Calculations on a short-circuited RhAl(110)/HfO2(001)/RhAl(110) capacitor with a ferroelectric Pca2_1 film (film: 8 cation layers, single domain, electrodes: CsCl-type RhAl strained to film, interfaces: abrupt, polarization reference: cubic fluorite) with LDA on r2SCAN+rVV10 geometries (remark: the same calculation in r2SCAN+rVV10 missed its lab check; includes any change in the interface's bonding) yield an n-type SBH difference between polarization states (away from minus toward the electrode) of -0.34 eV.
With r2SCAN-D4//ωB97X-D3(BJ), we obtain for the gas-phase dissociative ionization e⁻ + SiFClBrI → SiFBrI + Cl⁺ + 2 e⁻ (remark: not checked against measurements) a 0 K thermochemical threshold energy of 17.51 eV.
With transition-state theory on r2SCAN+rVV10 with RPBE's prefactor, we obtain for isolated Ru_ad on Co(0001) (biaxial tension, ε = 3%) (remark: not checked against measurements; only a scale, as the barrier is under 3 kT) a Γ_hop per path in the easiest direction at 25 °C of 1.1e+11 s⁻¹, a Γ_hop per path in the easiest direction at 100 °C of 2e+11 s⁻¹, a Γ_hop per path in the easiest direction at 250 °C of 3.9e+11 s⁻¹ and a Γ_hop per path in the easiest direction at 400 °C of 5.7e+11 s⁻¹.
Calculations on the model's 5 O atoms bonded to two Al, one Hf and one Zr in the amorphous Al2O3 in a stack of o-Hf0.5Zr0.5O2(100)/a-Al2O3 heterostructure with PBEsol on HSE06 geometries (remark: atoms' shifts narrowly missed their lab check; one small model of the interface; the alloy is an ordered stand-in; includes this model's interface dipole) yield a mean initial-state O 1s binding-energy shift (relative to the mean line inside the orthorhombic Hf0.5Zr0.5O2) of -0.12 eV, a lowest initial-state O 1s binding-energy shift (relative to the mean line inside the orthorhombic Hf0.5Zr0.5O2) of -0.33 eV and a highest initial-state O 1s binding-energy shift (relative to the mean line inside the orthorhombic Hf0.5Zr0.5O2) of 0.38 eV.
With LDA, we obtain for polar orthorhombic (Pca21) Hf0.5Zr0.5O2 with La on 12.5% of the cation sites and Nb on 12.5% of the cation sites (σ = 0, single SQS configuration, Hf12Zr12La4Nb4O64) (remark: not checked against measurements) a lattice constant a of 5.233 Å, a b-axis length of 5.066 Å and a lattice constant c of 5.079 Å.
Calculations on an amorphous ternary oxide containing gallium and zinc in a mole ratio of 1 to 5 (no defects, quench #1) with LAK ΔSCF on r2SCAN geometries (remark: such values missed their lab check; a learned potential made the glass) yield a change in mean [BE(O 1s) − BE(Ga 2p)] vs. crystalline β-Ga2O3 of -0.02 eV and a change in the site-averaged binding-energy spacing ΔE_B(O 1s − Zn 2p) on going from crystalline ZnO to the sample of -0.11 eV.
With r2SCAN + Boltzmann transport with a constant mean free path, we obtain for Au3K2 (Immm) (r²SCAN geometry, a < b < c setting) (remark: this method missed its lab check; so anisotropic that a polycrystal's value can lie far from the mean) a n_H(295 K) from the magnitude of the mean Hall coefficient of 1.68 ×10²² cm⁻³ and a Hall mobility μ_H at 295 K per nanometer of mean free path of 1.37 cm²/Vs.
Calculations on an In atom (neighbours O at 2.13, 2.17, 2.18, 2.23, 2.24 and 2.30 Å; nearest metal In at 3.17 Å) in amorphous phase of In-Ga-Zn-O with 4:1:1 cation stoichiometry (no defects, quench #2) with HSE06 ΔSCF on r2SCAN geometries (remark: not checked against measurements; a learned potential made the glass) yield an In 3d binding energy relative to the average for indium in the defect-free film of 0.02 eV.
Calculations on a C interstitial defect (C_{i}) in low quartz (O2Si) (charge -1, C1 symmetry, local vibrational mode: the 2nd highest of 2, an asymmetric Si-C-Si stretch, in a phonon gap) with r²SCAN (remark: its lab check passed, but had no case like this) yield a harmonic isotope shift ν(¹³C) − ν(¹²C) for substitution of the defect C atom of -21.3 cm-1 and a harmonic wavenumber shift Δν for ¹⁸O-for-¹⁶O substitution at a neighboring oxygen atom of -25.3 cm-1.
With ωB97X-D3(BJ), we obtain for the gas-phase reaction Ru(C2H5)Cp(CO)2 + B(OH)(OSiH3)2 → Ru(OB(OSiH3)2)Cp(CO)2 + C2H6 (second reactant: a molecular model of boron's hydroxyl; surface modeled: silica) a length of the first reactant's ruthenium–carbon bond undergoing reaction of 2.13 Å, a MBO of the reacting Ru–C bond in reactant 1 of 0.91, a Hirshfeld atomic charge on ruthenium in reactant 1 of 0.33 e, a length of the reacting H–O bond in the second reactant of 0.96 Å and a Mayer bond index for the H-O bond that reacts in the second reactant of 0.91.
With ωB97M-V/SMD//B3LYP-D4, we obtain for Ti-O bond breaking by HF(aq) plus H3O⁺(aq) in TiO2 modeled as a Ti(OH)2F-OTi(OH)3 cluster (pathway with the new ligand coordinating to the metal first, 3 additional explicit waters, preformed etchant complex at 1 mol/L) (remark: this method missed its lab check; the vibrations don't confirm a saddle; includes the metal's uptake of water; the metal may hold too few waters; forms with a further bridge, which can be much lower, were left out) a relative Gibbs free energy of TS1 (Ti-F bond forming and 2 H transfers, 25 °C, separated reactants set to zero) of 27.3 kJ mol⁻¹.
With r2SCAN with spin–orbit coupling, we obtain for D022 Al3Nb (I4/mmm) (Strukturbericht D0_22) (remark: not checked against measurements) a spin-summed Fermi surface area of 3.72 Å⁻², a ⟨v_F⟩ of 3.88 ×10⁵ m/s and a Fermi-level DOS per atom of 0.141 states/(eV atom).